{"compound": "Li₂Si₂O₅", "space_group": "Aem2, #39", "method": "HSE06", "calculated least direct gap [eV]": 7.38}
{"compound": "BeB4S7", "space_group": "Cc", "method": "r2SCAN", "calculated band gap [eV]": 2.84}